crystal & space group & system & functional & remark & result \\
\hline
Ag2HgSnTeS3 & Cm & - & DFT (r2SCAN) & - & modulus of rigidity 14 GPa; Young's modulus (Y) 37 GPa \\
MgHgTe2 & I-42d & - & r2SCAN, static, by perturbation theory & - & static Kurtz–Perry effective NLO coefficient d_KP 72.45 pm/V; maximum co-polarised NLO coefficient d in the static limit 98.98 pm/V \\
monoclinic Sb4S5 & P21 & - & DD-RSH-CAM with spin-orbit coupling & - & computed VBM–CBM gap 2.25 eV \\
monoclinic KSbB2O6 & Cc & - & hybrid DFT (HSE06) & - & computed min. direct gap 5.30 eV; bandgap calculated with spin–orbit coupling (SOC) 4.99 eV; D_calc 3.69 g/cm³; decomposition energy ΔE_d (compound minus competing phases) -1 meV/atom \\
monoclinic Na2ZnGeO4 & Pc & (011) surface & r2SCAN+rVV10 & may be polar & specific surface energy 0.90 J/m² \\
delafossite CuFeO2 & R-3m & - & r2SCAN+U & - & fraction of the positive contribution to thermal expansion canceled by modes with negative Grüneisen parameters at room temperature (r2SCAN+U) 5 %; average linear thermal expansion coefficient at room temperature from r2SCAN+U in the full quasi-harmonic approximation 6.0 ×10⁻⁶ K⁻¹; E·⟨α_L⟩² (⟨α_L⟩ from r²SCAN+U at room temperature) 4.64 J/(m³ K²) \\
cubic CuAl5Se8 & F-43m & - & HSEsol & - & ΔE_f -0.95 eV/atom \\
orthorhombic Ti3Ta2B6 & Cmmm & - & the bands' velocities (r2SCAN, with PBEsol's spin-orbit correction) & - & plasma frequency ω_p (r²SCAN, with any spin-orbit correction) 4.26 eV \\
Fe3Ni13 & P4/mmm & - & DFT (r2SCAN) & - & maximum on-site magnetic moment 3.18 μ_B; μ_0M 1.26 T; absolute DOS spin polarization at E_F 63 %; energy by which FM order is favored over the best competing order 17 meV per magnetic atom \\
Sm5Ir2Bi & I4/mcm & - & r2SCAN, Reuss's bound at 300 K & - & bulk modulus in the Reuss approximation at room temperature from the r2SCAN meta-GGA 53.3 GPa \\
tetragonal ScHfSb & P4/nmm & - & r2SCAN+rVV10 & - & hyperbolic bandwidth 0.00 eV; CIE 1976 a,b chroma 3; L* colour parameter 71; red–green coordinate a* -2; color coordinate b* 2; smallest principal value of ħω_p 2.07 eV \\
Mn3V2O8 & Cmce & - & r2SCAN+U & the magnetic order is undecided & net magnetic moment μ 0.38 μ_B/atom \\